{"formula": "ordered Sn0.5Ge0.5(100)", "sg": "C2/m, #12", "xc": "r2SCAN meta-GGA", "surface energy [J/m2]": 0.8}
{"formula": "ScMnInBi3", "sg": "P3m1, #156", "xc": "r2SCAN+rVV10", "volume [Å³/atom]": 27}
{"formula": "t-HfO2(101)", "xc": "r2SCAN meta-GGA", "surface energy [J/m2]": 1.3}
{"formula": "RbScCl3", "sg": "P63/mmc, #194", "xc": "HSEsol", "volume [Å³/atom]": 27}
{"formula": "VPt2Al3", "sg": "P-3m1, #164", "xc": "r2SCAN meta-GGA", "remark": "the magnetic order is undecided", "largest atomic moment [μB]": 2.14, "magnetisation [T]": 0.00, "size of the spin polarisation at Fermi level [%]": 0.00, "lead of parallel spins over the best other order [meV per magnetic atom]": -28}
{"formula": "TlH3Br4", "sg": "R-3c", "case": "(10-10) surface", "xc": "r2SCAN+rVV10", "surface energy [J/m2]": 0.1}
{"formula": "LuOsPd", "sg": "P-1, #2", "xc": "r2SCAN meta-GGA", "magnetic moment [μB/atom]": 0.0}
{"formula": "Tl2WO6(10-11)", "sg": "P321, #150", "xc": "r2SCAN meta-GGA", "surface energy [J/m2]": 0.7}
{"formula": "Sc2HfSi", "sg": "P42/n, #86", "xc": "r2SCAN meta-GGA", "density [g/cm³]": 5.92, "energy above competing phases [meV/atom]": 84, "cohesive energy [eV/atom]": 5.25, "states at Fermi level [per eV per atom]": 0.85}
{"formula": "HfWO4", "sg": "Pmc21, #26", "xc": "r2SCAN+U", "density [g/cm³]": 8.68, "energy above competing phases [meV/atom]": 113}
{"formula": "ordered Ta0.5Nb0.5SiN3", "sg": "Pm, #6", "xc": "r2SCAN meta-GGA", "calculated band gap [eV]": 1.7}
{"formula": "Cs3MgCo2FeO8", "sg": "P-4, #81", "xc": "HSE06 hybrid DFT", "volume [Å³/atom]": 19}
{"formula": "Mg3HfO5", "sg": "C2/m, #12", "case": "non-spin-polarized", "xc": "r2SCAN meta-GGA", "volume [Å³/atom]": 11}
{"formula": "Mn2Pd2H", "sg": "Cmce, #64", "xc": "r2SCAN meta-GGA", "bulk modulus [GPa]": 129}
{"formula": "Mg2Cr3MoTe8", "sg": "R-3m, #166", "xc": "r2SCAN+rVV10", "volume [Å³/atom]": 28}
{"formula": "Be2AlPN4", "sg": "I-4, #82", "xc": "r2SCAN meta-GGA", "density [g/cm³]": 3.26, "energy above competing phases [meV/atom]": 19, "cohesive energy [eV/atom]": 5.49}
{"formula": "SrCo2NbN3", "sg": "Cmcm", "xc": "r2SCAN meta-GGA", "remark": "the magnetic order is undecided", "magnetic moment [μB/atom]": 0.6}
{"formula": "LaCu3Sb2", "sg": "P21/m", "xc": "r2SCAN+rVV10", "density [g/cm³]": 7.81, "energy above competing phases [meV/atom]": 63, "cohesive energy [eV/atom]": 4.20, "states at Fermi level [per eV per atom]": 0.31}
{"formula": "Ca3N2", "sg": "P63/mmc, #194", "xc": "r2SCAN meta-GGA", "magnetic moment [μB/atom]": 0.0}
{"formula": "YNi2C2", "sg": "Cm, #8", "xc": "r2SCAN meta-GGA", "remark": "the magnetic order is undecided", "largest atomic moment [μB]": 0.56, "magnetisation [T]": 0.05, "size of the spin polarisation at Fermi level [%]": 22, "lead of parallel spins over the best other order [meV per magnetic atom]": 0.0}
{"formula": "AgMgF4", "sg": "Cc, #9", "xc": "r2SCAN meta-GGA", "magnetic moment [μB/atom]": 0.0}
{"formula": "β-V2N", "sg": "P-31m, #162", "observed": "density 5.99 g/cm³ (hexagonal, theoretical density)", "xc": "r2SCAN meta-GGA", "density [g/cm³]": 6.21, "energy above competing phases [meV/atom]": -119, "cohesive energy [eV/atom]": 5.80, "states at Fermi level [per eV per atom]": 0.51}
{"formula": "Au2RuO5", "sg": "Cmmm, #65", "xc": "r2SCAN meta-GGA", "formation energy [eV/atom]": -0.5}
{"formula": "GeSbBr8", "sg": "C2, #5", "case": "non-spin-polarized", "xc": "r2SCAN+rVV10", "volume [Å³/atom]": 33}
{"formula": "SrNbWO6", "sg": "Amm2", "xc": "r2SCAN meta-GGA", "volume [Å³/atom]": 13}
{"formula": "Mn4Co(11-20)", "sg": "R-3m, #166", "xc": "r2SCAN meta-GGA", "work function [eV]": 4.5}
{"formula": "Co3SnSi", "sg": "P4/nmm, #129", "xc": "r2SCAN meta-GGA", "remark": "the magnetic order is undecided", "magnetic moment [μB/atom]": 0.8}
{"formula": "ScVGe", "sg": "I4/mmm, #139", "xc": "r2SCAN meta-GGA", "shear modulus [GPa]": 59, "Young's modulus [GPa]": 147}
{"formula": "RaCu2O3", "sg": "I41/amd, #141", "xc": "r2SCAN+U", "magnetic moment [μB/atom]": 0.0}
{"formula": "Fe6Ni2Al", "sg": "R-3", "xc": "r2SCAN meta-GGA", "volume [Å³/atom]": 12}
{"formula": "CrGe3", "sg": "P6/mmm, #191", "xc": "r2SCAN meta-GGA", "volume [Å³/atom]": 20}
{"formula": "Ba2GeTe2Se2", "sg": "P21/m", "xc": "QSGW with the vertex", "band gap by QSGW with the vertex [eV]": 2.16, "least direct gap by QSGW with the vertex [eV]": 2.18}